formula; symmetry; system; functional; remark; Fermi contact term of the ¹¹⁹Sn hyperfine interaction [MHz]; ¹¹⁹Sn dipolar hyperfine coupling T (A∥ = a_iso + 2T) [MHz]
rutile SnO2; P42/mnm; Tc on Sn's site, charge +1, spin 1, about C2h symmetry, nucleus: Sn with 6 O at 2.05 to 2.13 Å, 3.2 Å from the atom with the most spin, mean of 2 alike; DD-PBE0 on HSE06 geometries; the isotropic part lacks core polarization; -304; -7.97